DFT results

| Formula | Functional | Remark | Result |
|---|---|---|---|
| CdAs2(100) (I4122) on GaAs(111)B (F-43m) | r2SCAN+rVV10 | - | interface separation energy 1.13 J/m2; shortest interatomic distance across the interface 2.45 Å; interfacial dipole shift -0.134 eV |
| CaW on amorphous Al2O3 | r2SCAN with HSE06 band edges | a learned potential made the glass; doubtful | barrier height ΦBp 5.04 eV |
| MoS2(0001) (P63/mmc) on MoO3(100) (Pnma) | r2SCAN+rVV10 | - | interface separation energy 0.230 J/m2; shortest interatomic distance across the interface 3.13 Å; interfacial dipole shift -1.02 eV |
| KF(100) (Fm-3m) on Ta3N5(110) (Cmcm) | r2SCAN+rVV10 | - | interface separation energy 0.715 J/m2; shortest interatomic distance across the interface 2.08 Å; interfacial dipole shift -2.65 eV |